At the r²SCAN+rVV10 level, LiYSi in P-62m shows a calculated density of 3.43 g/cm³, a decomposition energy (negative if stable) of -57 meV atom⁻¹, an E<sub>coh</sub> per atom of 4.27 eV per atom and a DOS(E<sub>F</sub>) of 0.06 per eV per atom.
Experimentally, Na2ZnSi2O6 (Fdd2) has a density of 3.1 g/cm³ (zinc chkalovite). At the DFT-r2SCAN level, Na2ZnSi2O6 in Fdd2 shows a calculated density of 3.11 g/cm³, a decomposition energy (negative if stable) of -3 meV atom⁻¹ and an E<sub>coh</sub> per atom of 5.27 eV per atom.